PtCd2 (Fm-3m) by DFT (PBEsol) → C44 15.91 GPa
CoFe (Cmmm), +2.25% uniaxial strain along [001], other dimensions held by rSCAN → average DOS within approximately ±0.2 eV of the Fermi level 0.506 states/eV per atom, average v_F 5.547 10⁵ m/s, electron spin polarization in an energy window around E_F -48.51 %, max. atomic spin moment m_s 2.797 μ_B; vs observed: unstrained CoFe (ordered CsCl type, Pm-3m): ordered moment 3.05 μB (for Fe, approximate)
CoNi₄Si₁₀ (C2/m), +3% uniaxial strain along [010], other dimensions held by DFT-LDA → calculated band gap 0.00 eV
MoCu₃ (P6̄m2) by PET-OMat-S (machine-learned potential) → volume 13.1 Å³ per atom